- amorphous InGaZnO4 cooled from the melt at 270 K/ps, O atom (bonded to 2 In and 2 Zn at 2.05 to 2.16 Å), melt-quench model no. 4, without defects: r²SCAN with semicore states (remark: such values missed their lab check; a learned potential made the glass) ¹⁷O quadrupolar coupling constant C_Q 3.30 MHz